crystal  system  method  remark  shortest Al–O bond length [angstrom]  max. Al-O bond distance [angstrom]  bond length between surface Al and adsorbate S [angstrom]
bare, unpassivated (1-102) surface of the α polymorph of Al2O3  surface Al atom (bonded to 5 O, and to S of the adsorbate; level with the adsorbate-free surface's top heavy atom) beside reacted EtSH (split into C2H5S (on Al) and H (on O)), at a coverage of 0.82/nm²  r2SCAN+rVV10  other products may be lower  1.78  2.20  2.31